We ran r2SCAN on K2Ag2NpS4 (C2/m) and found that its ΔEf is -1.26 eV atom⁻¹.